Calculated properties

At the HISS level, a (11-20) film of MgHgI2 (about 8 Å thick (on the ordered crystal's own axes), with Br for the outermost I) shows an ionization potential (IP) of 5.43 eV.

According to r²SCAN, the (010) surface of WVO4 (Pbcn) (11.0 Å film) (remark: not the ground state) has an ionization potential (IP) of 5.07 eV.

At the r²SCAN level, Sr₂AuN(11-20) (R3m) (slab thickness = 5.7 Å) shows an ionization potential (IP) of 2.63 eV.

According to DFT-LDA, SrCa₄S₅(100) (C2/m) (slab thickness = 17.5 Å) has an ionization potential (IP) of 4.66 eV.

At the DFT-LDA level, a freestanding sheet of SnZrBr₆ (C2/m) (1 layer thick) shows an ionization potential (IP) of 6.55 eV.

According to DFT-LDA, HgZnS₂(010) (Pna2₁) (slab thickness = 4.0 Å) has an ionization potential (IP) of 6.23 eV.

According to vdW-DF2, the (010) surface of BeGeN2 (Pna21) (11.8 Å film) has an ionization potential (IP) of 6.47 eV.

At the GGA-PBEsol level, a film with its surfaces parallel to the (001) planes of RhNbO₄ (about 13 Å thick, orientation given in the ordered crystal's axes, with sulfur in place of the outermost oxygen) shows an ionization potential (IP) of 5.83 eV.

At the r²SCAN level, CaAgAsO₄(100) (I-4) (slab thickness = 8.4 Å) shows an ionization potential (IP) of 5.94 eV.

According to HISS, LiIrF₆(10-10) (R-3) (slab thickness = 4.5 Å) (remark: doubtful: this k-mesh is coarse for a metal) has an ionization potential (IP) of 10.22 eV.

At the SCAN level, Ga₃NP₂(100) (I-4m2) (slab thickness = 3.6 Å) shows an ionization potential (IP) of 5.34 eV.

At the HSE level, the (001) surface of LuAlO3 (Pnma) (7.6 Å film) shows an ionization potential (IP) of 7.16 eV.

According to r²SCAN, the (100) surface of BaS3 (Aea2) (3.4 Å film) has an ionization potential (IP) of 4.29 eV.

At the r²SCAN+rVV10 level, a sheet of Sn2InSbTe5 (P21) (2 layers) shows an ionization potential (IP) of 4.61 eV.

According to r²SCAN, InGa₄PSb₄(11-20) (R3m) (slab thickness = 8.6 Å) has an ionization potential (IP) of 4.88 eV.

According to GGA-PBEsol, the Te_S defect (next to 1 Sb) in a sheet of SbS₂ (substituted fraction x = 1/20) (remark: doubtful) has an ionization potential (IP) of 4.73 eV.

According to HSE, Na₃NbSe₄(001) (I-43m) (slab thickness = 14.7 Å) has an ionization potential (IP) of 6.30 eV.

According to HSE, FrRhF₆(11-20) (R-3) (slab thickness = 4.0 Å) has an ionization potential (IP) of 8.83 eV.

At the GGA-PBEsol level, AgZnGaTe₃(010) (Cm) (slab thickness = 4.3 Å) shows an ionization potential (IP) of 5.13 eV.

According to HSE, Cs₂GeF₂Cl₄(100) (I4/mmm) (slab thickness = 10.5 Å) has an ionization potential (IP) of 7.59 eV.

According to GGA-PBEsol, 15R-ZnS(11-20) (slab thickness = 3.8 Å) has an ionization potential (IP) of 6.14 eV. In experiments on ZnS (phase not stated), the ionisation energy is 7.5 eV.

According to HLE16, the (11-20) surface of Pb4GeTe5 (R-3m) (6.7 Å film) has an ionization potential (IP) of 5.12 eV.

At the DFT-LDA level, a sheet of SnGeSeTe (Pm) (1 layer) (remark: doubtful) shows an ionization potential (IP) of 4.11 eV.

According to HISS, the (110) surface of Y2Sc2AlN5 (C2/m) (12.1 Å film) has an ionization potential (IP) of 3.54 eV.

According to r²SCAN, Ba₂PoMnO₆(110) (Fm-3m) (slab thickness = 11.6 Å) (remark: not the ground state) has an ionization potential (IP) of 4.43 eV.

According to rVV10, a sheet of 16H polytype of CdI2 (P63mc) (1 layer) has an ionization potential (IP) of 6.41 eV.

According to r²SCAN, the (10-10) surface of Cd6S2Se3Te (P31m) (6.4 Å film) has an ionization potential (IP) of 6.00 eV.

According to HSE, BaBi₂O₆(10-11) (P-31m) (slab thickness = 3.7 Å) has an ionization potential (IP) of 7.57 eV.

At the HSE level, FrCrSe₂(11-20) (R-3m) (slab thickness = 7.7 Å) shows an ionization potential (IP) of 3.71 eV.

At the HISS+SOC level, AuTlS₂(100) (P4/mbm) (slab thickness = 3.7 Å) shows an ionization potential (IP) of 5.88 eV.

According to HSE, GaAlSb₂(110) (I-42d) (slab thickness = 4.3 Å) has an ionization potential (IP) of 5.38 eV.

At the HISS level, Mg₂SnSiAs₄(100) (I-4) (slab thickness = 15.0 Å) shows an ionization potential (IP) of 5.31 eV.